When TiPd3Cu (space group Cmcm) is calculated with r2SCAN, the resistivity times mean free path along worst axis is 24.6 ×10⁻¹⁶ Ω m².